Simulation summary

We ran rev-vdW-DF2//r²SCAN+rVV10 on the reaction Mo(CO)6 → Mo(CO)5* + CO at a full inhibitor layer of acetic acid (bound by AcOH + OH* → C2H3O2* + H2O; 3.4 per nm²) on amorphous SiO₂ with 4.1 OH/nm² (1.45 nm² cell) (remark: not checked against measurements; one patch of a glass that a learned potential made; the slab has a lower form) and found that its ΔETS (vs. separated reactants) is 0.97 eV, its activation barrier relative to the adsorbed state is 1.52 eV, its ΔE‡ shift of the TS level by the inhibitor (inhibited − uninhibited, best site on each) is 0.45 eV, its reaction energy before product desorption, relative to the separated reactants is 0.65 eV and its reaction energy between isolated reactants and isolated products is 0.83 eV.
We ran HSE06-D3(BJ)//r²SCAN+rVV10 on the reaction O-H* + MoO2Cl2 → O-MoO2Cl* + HCl at a full inhibitor layer of butanethiol (bound by BuSH + OH* → C4H9S* + H2O; 3.1 per nm²), less one molecule per cell, on amorphous Ta₂O₅ with 4.7 OH/nm² (1.27 nm² cell) (remark: not checked against measurements; an unconfirmed saddle; one patch of a glass that a learned potential made; the slab has a lower form) and found that its ΔETS (vs. separated reactants) is -0.51 eV, its activation barrier relative to the adsorbed state is 0.61 eV and its ΔE‡ shift of the TS level by the inhibitor (inhibited − uninhibited, best site on each) is 0.86 eV.
When the reaction MoO2Cl2 → MoOCl2* + O* at a full inhibitor layer of thiophene (bound by thiophene → C4H4S*; 2.6 per nm²) on bare Mo(110) (1.54 nm² cell) is calculated with r²SCAN+rVV10 (remark: not checked against measurements), the ΔETS (vs. separated reactants) is -1.50 eV, the activation barrier relative to the adsorbed state is 0.79 eV, the ΔE‡ shift of the TS level by the inhibitor (inhibited − uninhibited, best site on each) is 3.66 eV and the reaction energy before product desorption, relative to the separated reactants is -1.53 eV.
When the reaction Ru(dmbd)(CO)3 → Ru(dmbd)(CO)2* + CO (Ru(dmbd)(CO)3 = tricarbonyl(2,3-dimethylbutadiene)ruthenium) at a full inhibitor layer of acetic acid (bound by AcOH + NH2* → C2H3O2* + NH3; 4.3 per nm²) on a-Si₃N₄ with 4.3 NH₂/nm² and 4.3 NH/nm² (1.16 nm² cell) is calculated with optB88-vdW//r²SCAN+rVV10 (remark: not checked against measurements; a spectator ligand has slipped on or left its metal; its edge-sharing tetrahedra may be unusually reactive; one patch of a glass that a learned potential made; the slab has a lower form), the ΔETS (vs. separated reactants) is 1.71 eV, the activation barrier relative to the adsorbed state is 2.63 eV, the ΔE‡ shift of the TS level by the inhibitor (inhibited − uninhibited, best site on each) is 0.95 eV and the reaction energy before product desorption, relative to the separated reactants is 1.61 eV.
When the reaction [C4H9S]* + MoO2Cl2 → Cl* + [C4H9S]MoO2Cl at a full inhibitor layer of butanethiol (bound by BuSH + OH* → C4H9S* + H2O; 5.2 per nm²), less one molecule per cell, on amorphous InGaZnO4 with 6.9 OH per nm² (1.16 nm² cell) is calculated with optB88-vdW//r²SCAN+rVV10 (remark: not checked against measurements; an unconfirmed saddle; one patch of a glass that a learned potential made; the slab has a lower form), the ΔETS (vs. separated reactants) is -0.52 eV and the activation barrier relative to the adsorbed state is 0.13 eV.
When the reaction [C6H13S]* + HfCl4 → Cl* + [C6H13S]HfCl3 at a full inhibitor layer of hexanethiol (bound by HexSH → C6H13S* + ½ H2; 6.1 per nm²) on clean W(110) (1.48 nm² cell) is calculated with r²SCAN+rVV10 (remark: not checked against measurements; a higher saddle may lie on the way; an unconfirmed saddle), the ΔETS (vs. separated reactants) is 1.91 eV and the activation barrier relative to the adsorbed state is 2.19 eV.
We ran HSE06-D3(BJ)//r²SCAN+rVV10 on the reaction O-H* + WF6 → O-WF5* + HF at a full inhibitor layer of acetic acid (bound by AcOH + OH* → C2H3O2* + H2O; 5.4 per nm²) on amorphous Al₂O₃ with 7.2 OH/nm² (1.11 nm² cell) (remark: not checked against measurements; an unconfirmed saddle; one patch of a glass that a learned potential made; the reference layer relaxed to a lower form; the slab has a lower form) and found that its ΔETS (vs. separated reactants) is 2.30 eV, its activation barrier relative to the adsorbed state is 2.76 eV and its ΔE‡ shift of the TS level by the inhibitor (inhibited − uninhibited, best site on each) is 3.00 eV.
We ran optB88-vdW//r²SCAN+rVV10 on the reaction HfCp(NMe2)3 → C11H22HfN3* + H* (by C-H scission; HfCp(NMe2)3 = (cyclopentadienyl)tris(dimethylamido)hafnium) at a full inhibitor layer of hexanethiol (bound by HexSH → C6H13S* + ½ H2; 6.1 per nm²), less one molecule per cell, on clean Cu(111) (1.48 nm² cell) (remark: not checked against measurements; a lower path may exist; a surface atom is drawn up, over an unknown barrier; from a constrained structure, not a true saddle) and found that its ΔETS (vs. separated reactants) is 2.73 eV, its activation barrier relative to the adsorbed state is 3.56 eV and its ΔE‡ shift of the TS level by the inhibitor (inhibited − uninhibited, best site on each) is 3.26 eV.